When RhCl(CO)2* dissociation to Rh(CO)2* + Cl* at the (111) surface of rhodium is calculated with rev-vdW-DF2 (remark: this method puts whole depositions too far uphill), the reaction energy at infinite separation of the adsorbed species is -0.25 eV.